Calculated properties

- C2H5N7O4 (P2_1/c), under 1.5 GPa: rVV10 lowest ω_opt(Γ) (< 0 if imaginary) 47.64 cm^-1
- AcInOSe2 (P4/nmm): PBEsol harmonic mean of the directional hole effective masses 0.401 m_e
- YCr2AlO6 (R3), R3-ordered, unlike-pair fraction 12%: HSEsol (remark: not the ground state) highest spin moment of any atom 2.627 Bohr magnetons
- C4O2Se4 (P2_1/c): HSE06+D3 average distance from the Se site to its 2 nearest neighbors 1.901 Å
- CsKIn2F6 (R3), (10-10) plane strained biaxially by +2.4%, remaining dimensions unchanged: HSE06 calculated bandgap energy 4.28 eV
- MgZnSe2 (R3m), under biaxial strain of +2.4% in the (10-10) plane: r2SCAN effective mass of electrons 0.16 m_e
- PdPt2Al (P4/mmm): PBEsol+SOC calculated bandgap energy 0.00 eV
- Mn5CoSi6 (Immm): PBEsol (remark: not the ground state) volume per atom 13.1 A^3/atom
- CeRh3B (Pm-3m): PBEsol G_VRH 62.32 GPa, VRH Young's modulus 169.9 GPa, elastic constant C11 342.1 GPa, elastic constant C12 139.2 GPa, elastic constant C44 44.49 GPa, VRH Poisson's ratio 0.363
- Zr5Se8Te2 (P3m1), (0001) plane strained biaxially by -3%, remaining dimensions unchanged: r2SCAN+rVV10 calculated bandgap energy 0.00 eV
- NbPt6Zn (Amm2): r2SCAN enthalpy of formation -0.61 eV per atom
- C12H8N2Se4 (P-1): rVV10 G_VRH 8.62 GPa, VRH Young's modulus 22.49 GPa, VRH Poisson's ratio 0.304, harmonic mean of the directional hole effective masses 1.409 m_e
- Ta2V4FeIr (Pm): r2SCAN+rVV10 density of states N(E) averaged over approximately E_F ± 0.2 eV 0.628 states/eV per atom
- B6NP4As (P3m1): GFN1-xTB (tight binding) volume per atom 11.2 A^3/atom
- CaPtS3 (P6_3/mmc): MACE-MPA-0 (machine-learned potential) (remark: doubtful: it relaxed to a cell whose proportions differ from the given one's by over 8%) volume per atom 21.5 A^3/atom
- TaPtS4 (P2/m), under 0.5 GPa: r2SCAN+D3(BJ) density of states N(E) averaged over approximately E_F ± 0.2 eV 0.530 states/eV per atom